According to r2SCAN, the (010) surface plane of CuSnF₆ (space group #2) (top layer F, then 2 F) has a computed surface band gap of 1.21 eV.
According to r2SCAN, the (101̄1) surface plane of ScFe₆Ge₆ (space group #191) (top layer 2 Ge, then 3 Fe) has a Fe magnetic moment (topmost sites, within atomic spheres) of 2.81 μB.
According to HSE06, the Sc_{Hf}–Zr_{Hf} center in ferroelectric orthorhombic hafnia (remark: the host may rearrange around Sc_Hf(+1)) has an E_bind for Fermi level at the host's own trapped hole's level (> 0 is attractive) of -0.04 eV.
At the r2SCAN level, the (101) surface plane of AuSn₄ (space group #88) (top layer Sn, then Sn and Au) shows a vacuum work function of 4.25 eV.
At the r2SCAN with HSE06 band edges level, C on N's site in Sr2BN2F (space group Pnma) (site 4c at 0.15 0.25 0.93) shows a ZPL energy for electron capture by the 0 charge state of 2.08 eV, a Franck–Condon relaxation energy on electron trapping by the 0 charge state of 0.66 eV, an average phonon energy for electron capture in charge state 0 of 75 meV, a lower bound on the electron–phonon coupling strength (Huang–Rhys S) for electron capture at defect charge 0 of 8.7, a classical barrier height Eb for radiationless electron capture at defect charge 0 of 0.78 eV and a peak photon energy emitted if electron capture by the 0 charge state is radiative of 1.43 eV.
According to r2SCAN+U, the (100) surface of BaMo(BO3)2 (space group P-1) (ending in half a plane of O over B, O, half a plane of O and BaMo, from the bulk band edges) has a CBM depth below vacuum of 4.55 eV.
According to r2SCAN+rVV10, the (101) surface plane of ScAsS₃ (space group #62) (top layer As, then S and S) has a change in distance of the outermost As atoms from the slab midplane on relaxation of -0.24 Å.
According to PBE0, the Al_{Ga}–Hf_{Ga} center in β-gallium(III) oxide (space group #12) has an E_bind for Al_{Ga}⁰ + Hf_{Ga}¹⁺ → (Al_{Ga}-Hf_{Ga})¹⁺ (> 0 is attractive) of 0.03 eV.
According to r2SCAN+rVV10, a chemically disordered alloy of Ti₀.₁₀₃Zr₀.₈₉₇S₂ (space group #164) has an average Ti–S nearest-neighbor distance of 2.46 Å and an average Zr–S nearest-neighbor distance of 2.56 Å.
At the DD-RSH-CAM level, interstitial Pd in MgO (space group Fm-3m) shows a trap level Et − Ev (3+/2+) of 1.38 eV, a trap depth Ec − Et (3+/2+) of 7.19 eV, a trap level Et − Ev (2+/1+) of 3.31 eV, a trap depth Ec − Et (2+/1+) of 5.26 eV, a trap level Et − Ev (1+/0) of 4.39 eV and a trap depth Ec − Et (1+/0) of 4.18 eV.
According to HSE06, Sr on La's site next to Y on La's site in hexagonal La2O3 (space group P-3m1) has a M_tot (q = 0) of 1 μB and a M_tot (q = -1) of 0 μB.
At the r2SCAN level, the (111) surface plane of Mn₂Co₂₁B₆ (space group #225) (top layer Co, then 7 Co and, on the other side, top layer Mn, then 3 B) shows an average surface energy of the two slab faces of 2.36 J/m^2 and an azimuthally averaged mean surface stress (tensile > 0) of 2.6 N/m.
At the r2SCAN with HSE06 band edges level, Cl_{O} in hafnium pyrovanadate (HfV₂O₇) (space group #205) (Wyckoff 24d, x = 0.06, y = 0.7, z = 0.41) (remark: further charges may be stable) shows a number of unpaired spins in charge state +1 of 0.00 and a number of unpaired spins in charge state 0 of 1.
According to r2SCAN, Hf as a dilute alloying solute in ScNbB₄ (space group #71) (remark: it replaces Nb) has a ΔH_soln (at solute saturation) of -0.20 eV and a solute-induced volume change of 2.4 Å³ per solute atom.
At the r2SCAN level, a chemically disordered alloy of Mo₀.₅Sn₀.₅Ni₃ (space group #59) shows an average Mo–Ni nearest-neighbor distance of 2.55 Å and an average Sn–Ni nearest-neighbor distance of 2.61 Å.
According to r2SCAN, the (010) surface plane of BaZn₂O₃ (space group #71) (top layer BaZn₂O₃, then BaZn₂O₃, from the bulk band edges) has a CBM depth below vacuum of 2.36 eV.